Calculated properties

r2SCAN+rVV10 run on K single atom on defective free-standing 1H-MoS2 monolayer with a four-atom vacancy (1 Mo + 3 neighbouring S) cut from the upper side, at the transition state for passing through finished: deformation energy of the sheet = 2.45 eV
r2SCAN+rVV10 run on isolated Li adatom on free-standing 1H-phase monolayer MoS2 with one S vacancy in the top surface, strained biaxially by +2% (tensile), at the transition state for passing through finished: deformation energy of the sheet = 2.37 eV